the gas-phase ion-pair formation e⁻ + SiMe(OSiH3) → SiMe⁺ + SiH3O⁻ + e⁻; B2GP-PLYP-D3(BJ)//ωB97X-D3(BJ) (remark: not checked against measurements); thermochemical threshold Eth(0 K): 9.18 eV
electron-impact ion-pair formation from gas-phase Mo(CO)3(PH3) producing Mo(CO)2(PH3)⁻ and CO⁺; ωB97M-V//ωB97X-D3(BJ) (remark: not checked against measurements); thermochemical threshold Eth(0 K): 15.22 eV
gas-phase ion-pair formation e⁻ + ZnPh → Zn⁺ + Ph⁻ + e⁻; B2GP-PLYP-D3(BJ)//ωB97X-D3(BJ) (remark: not checked against measurements); thermochemical threshold Eth(0 K): 9.34 eV
breakup of a free Zr(OH) molecule into atomic zirconium and OH⁻ on electron capture; r2SCAN-D4//ωB97X-D3(BJ) (remark: not checked against measurements; an atom's spin-orbit lowering may be too small); thermochemical threshold Eth(0 K): 3.57 eV
gas-phase dissociative ionization e⁻ + WOCl4(NCMe) → WOCl3(NCMe) + Cl⁺ + 2 e⁻, NCMe: acetonitrile; r2SCAN-D4//ωB97X-D3(BJ) (remark: not checked against measurements); thermochemical threshold Eth(0 K): 15.76 eV
the gas-phase dissociative electron attachment e⁻ + Ir(C5Me5)(CO)2 → Ir(CO)2⁻ + C5Me5; ωB97M-V//ωB97X-D3(BJ) (remark: not checked against measurements); thermochemical threshold Eth(0 K): 2.44 eV
gas-phase dissociative ionization e⁻ + Rh(chd) → Rh + chd⁺ + 2 e⁻, chd: 1,3-cyclohexadiene; CCSD(T)//ωB97X-D3(BJ) (remark: not checked against measurements; some of this molecule's thresholds have a large triples correction; a ground state's spin is unsure; an atom's spin-orbit lowering may be too small); thermochemical threshold Eth(0 K): 10.36 eV
gas-phase DEA reaction SOF + e⁻ → SF + O⁻; B2GP-PLYP-D3(BJ)//ωB97X-D3(BJ) (remark: not checked against measurements); thermochemical threshold Eth(0 K): 3.91 eV
gas-phase dissociative ionization e⁻ + Mo(NtBu)Me2 → MoMe2 + NtBu⁺ (rearranged) + 2 e⁻; PBE0-D3(BJ)//ωB97X-D3(BJ) (remark: not checked against measurements); thermochemical threshold Eth(0 K): 10.24 eV
the gas-phase dissociative electron attachment e⁻ + TiMe → Ti + CH3⁻; r2SCAN-D4//ωB97X-D3(BJ) (remark: not checked against measurements; a ground state's spin is unsure); thermochemical threshold Eth(0 K): 2.91 eV
gas-phase dissociative electron attachment e⁻ + MeSO3H → SO2(OH) + CH3⁻, parent molecule: methanesulfonic acid; B2GP-PLYP-D3(BJ)//ωB97X-D3(BJ) (remark: not checked against measurements); thermochemical threshold Eth(0 K): 3.24 eV
gas-phase dissociative ionization e⁻ + TiCl3(NHtBu) → TiCl3⁺ + NHtBu + 2 e⁻; B2GP-PLYP-D3(BJ)//ωB97X-D3(BJ) (remark: not checked against measurements); thermochemical threshold Eth(0 K): 12.37 eV
the gas-phase dissociative ionization e⁻ + RuCpMe(CO)2 → RuMe(CO)2⁺ + Cp + 2 e⁻; PBE0-D3(BJ)//ωB97X-D3(BJ) (remark: not checked against measurements); thermochemical threshold Eth(0 K): 11.30 eV
gas-phase dissociative electron attachment e⁻ + SiH(OMe) → SiH⁻ + OCH3; B2GP-PLYP-D3(BJ)//ωB97X-D3(BJ) (remark: not checked against measurements); thermochemical threshold Eth(0 K): 3.49 eV
the gas-phase ion-pair formation e⁻ + TeI3 → TeI2⁺ + I⁻ + e⁻; PBE0-D3(BJ)//ωB97X-D3(BJ) (remark: not checked against measurements); thermochemical threshold Eth(0 K): 5.93 eV
gas-phase dissociative electron attachment e⁻ + IrH(chd) → IrH⁻ + chd, chd: 1,3-cyclohexadiene; B2GP-PLYP-D3(BJ)//ωB97X-D3(BJ) (remark: not checked against measurements; spin-contaminated); thermochemical threshold Eth(0 K): 2.18 eV